DFT results

When barium cobalt rhodium germanide (BaCoRhGe₂) (space group I4̄m2, no. 119) is calculated with GGA-PBEsol, the elastic stiffness c33 is 70.41 GPa, the elastic stiffness c44 is 54.08 GPa, the direction-averaged Drude plasma frequency is 2.972 eV, the bare in-plane plasma frequency ωp,ab is 2.520 eV, the Drude plasma energy ħω_p along the c axis is 3.714 eV and the (ρλ)_avg over directions is 28.03 10⁻¹⁶ Ω m².